First-principles data

Crystal & Symmetry & Case & experiment & Functional & Remark & Result \\
\hline
ordered GaP$_{0.2}$As$_{0.8}$ & R3m, no. 160 & (11-20) facet, thickness t = 6.0 Å & - & DFT-r2SCAN & doubtful: it includes the strain energy of another functional's geometry & surface formation energy 0.78 J/m^2 \\
CuPt-ordered Ga2PAs & R3m & Te substituting for As, 1 in 7 & - & DFT-r2SCAN & doubtful: it includes the strain energy of another functional's geometry & substitution energy E$_{sub}$ 1.44 eV \\
Si$_7$C & P-43m, no. 215 & neutral antisite carbon on the silicon sublattice (C$_\text{Si}$) (next to 1 C), supercell of 32 atoms & - & DFT-PBE & - & electronic density of states near the Fermi level (within about 0.4 eV) 0.100 states/eV per atom \\
ordered Hf$_{0.5}$Ti$_{1.5}$N & Amm2, no. 38 & (010) facet, thickness t = 13.9 Å & - & PET-OMAD-S (machine-learned potential) & - & surface formation energy 2.03 J/m^2 \\
Mn$_3$Ir & P6$_3$/mmc, no. 194 & (0001) facet, thickness t = 6.0 Å & - & DFT-PBE & doubtful & workfunction 4.77 eV \\
NiAs-type CrSb & P63/mmc & - & ordered moment = 2.7 μB (hexagonal, for Cr, neutron diffraction) & DFT (LDA) & - & electronic density of states near the Fermi level (within about 0.2 eV) 0.551 states/eV per atom; avg. Fermi velocity v$_F$ 4.749 10⁵ m/s; degree of spin polarisation around E$_F$ 27.85 %; maximum atom-resolved spin moment 3.006 Bohr magnetons \\
vacancy-ordered double perovskite rubidium hexachlorotitanate(IV) & Fm-3m, no. 225 & substitutional antimony impurity at the titanium site (Sb$_\text{Ti}$), 1 out of 4 & - & WC & - & net spin magnetisation per cell 1 Bohr magnetons; maximum atom-resolved spin moment 0.181 Bohr magnetons \\
NiCu$_5$ & C2/m, no. 12 & (100) facet, thickness t = 6.1 Å & - & DFT-PBE & - & workfunction 4.79 eV \\
GaAl2As2Sb & P3m1 & - & - & DFT-PBEsol & without LO-TO splitting & top zone-centre optical mode 366 cm-1 \\
BiSeCl (bismuth selenide chloride) & Pnma, no. 62 & - & - & MACE-MPA-0 (machine-learned potential) & - & cell volume per atom 33.2 Å^3/atom \\
CoCu2 & P-3m1 & (0001) surface, 19.0 Å film & - & WC & doubtful: it includes the strain energy of another functional's geometry & surface formation energy 1.74 J/m^2 \\
NaO3 & I4/mcm & - & - & SevenNet-l3i5 (machine-learned potential) & - & E$_{form}$ -0.56 eV atom⁻¹ \\
MoTeSe & C2/m, no. 12 & isolated sheet, thickness of 2 layers & - & rev-vdW-DF2 & - & computed band gap 1.02 eV \\
high-temperature clinoenstatite (magnesium metasilicate) & C2/c, no. 15 & substitutional nitrogen impurity at the oxygen site (N$_\text{O}$) (3-fold site), 8.33% N substitution & - & PBE+D2 & - & net spin magnetisation per cell 1 Bohr magnetons; maximum atom-resolved spin moment 0.711 Bohr magnetons \\
ordered Ba$_{0.25}$Sr$_{0.25}$Ca$_{0.5}$F$_2$ & P2/m, no. 10 & - & - & DFT-PBE & - & polycrystalline transverse sound velocity 2.822 km/s; elastic-constant Debye temperature T$_D$ 372.9 K \\
In$_4$Te$_3$ (tetraindium tritelluride) & R-3m, no. 166 & - & - & DFT-PBEsol & - & unit-cell parameter a 4.299 Å; unit cell dimension c 38.72 Å; mass density 6.770 g cm⁻³; mean NN distance 3.049 Å; shortest interatomic distance 3.031 Å \\